Calculated properties

Crystal & System & Method & Remark & Initial-state O 1s binding-energy shift (relative to its element's mean in the defect-free film) [eV] & Initial-state O 1s binding-energy shift (relative to the same atom without the defect) [eV] \\
\hline
amorphous 1:4:1 indium-gallium-zinc oxide & O atom (bonded to 1 In and 2 Ga; 3.73 Å from the defect) at interstitial H (charge -1; as a hydroxyl; nearest metals Ga at 2.4 Å, In at 2.4 Å, Ga at 2.5 Å, Zn at 2.6 Å and Ga at 2.7 Å) & r2SCAN meta-GGA & not checked against measurements; a learned potential made the glass; metals trap two of the electrons, and in HSE06 such forms are almost never as stable as charge +1; without the cell's charged background, about 0.2 eV higher per unit of positive charge; with the core hole its sign may differ & 0.09 & -0.40 \\